Compound & Space group & Case & Theory & Remark & Result \\
\hline
Na4ClF3 & Pm-3m & - & PBE & - & mean atomic volume 16.1 Å³/atom \\
(11-20) ordered Ta$_{0.5}$Nb$_{0.5}$C surface & P-6m2, hexagonal & 9.2 Å film & SCAN & - & electron work function 4.09 eV \\
ordered W$_{0.5}$Mo$_{0.5}$C & P-3m1, trigonal & - & MACE-MPA-0 (machine-learned potential) & - & mean atomic volume 10.4 Å³/atom \\
(1 1 0) Ga$_{3}$AsN$_{2}$ surface & Cmc2$_{1}$, orthorhombic & 10.3 Å film & HSE03 & - & calculated E$_{gap}$ 1.90 eV \\
ordered Mg$_{0.5}$Zn$_{0.5}$Te & R3m, rhombohedral & Li$_{\mathrm{Zn}}$ center, 1 in 7 & PBE+D3 & doubtful: it includes the strain energy of another functional's geometry & substitutional energy -0.05 eV \\
ordered Hf$_{0.5}$Zr$_{0.5}$Mo$_{2}$ & F-43m, cubic & neutral V$_{\mathrm{Zr}}$ center, 24-atom cell & PBE & - & mean outward displacement of first-shell atoms from the defect site -0.011 angstrom; maximum host-atom displacement 0.012 angstrom \\
ordered Cs$_{0.5}$Rb$_{0.5}$BaI$_{3}$ & Pmn2$_{1}$, orthorhombic & - & HSE06@PBE & - & calculated E$_{gap}$ 4.58 eV \\
Ta3Sn & Pm-3n & In substituting for Sn, 25% In & PBEsol & doubtful & density of electronic states g(E) within roughly 0.4 eV on either side of the Fermi level 1.007 states/eV per atom \\